Calculated properties

formula, symmetry, system, theory, remark, surface energy [J/m2]
Ni2 Pd2 Zn3 (10-11), "R-3m, No. 166", 3.5 Å thick, r2SCAN+rVV10, -, 1.9
LaRhPdSbAs, P4/nmm, "(100) surface, 4.5 Å film", HSE06 hybrid DFT, doubtful: it includes the strain energy of another functional's geometry, 1.0